Simulation summary

When a free-standing (101) film of 6 cation layers cut from polar orthorhombic (Pmn21) HfO2 (indexed on a 3.4 × 5.1 × 3.8 Å cell, 1×2 cell, with 1 × (O²⁻ added on the positive face and O²⁻ taken off on the negative face) per 52 Å² cell) is calculated with one-shot HSE06 on r2SCAN+rVV10 orbitals and geometries (remark: not checked against measurements; it may have no barrier to the lower form; only metastable; the k-mesh can miss a band edge), the electron affinity from the bulk CBM at the positive polar surface is 3.78 eV and the bulk-referenced electron affinity (negative polarization face) is 3.21 eV.
We ran one-shot HSE06 on r2SCAN+rVV10 orbitals and geometries on a free-standing (111) film of 10 cation layers cut from monoclinic (P21/c) ZrO2 (bare) (remark: not checked against measurements; the k-mesh can miss a band edge) and found that its E$_{vac}$ − E$_{CBM}$(bulk) averaged over both faces is 2.66 eV.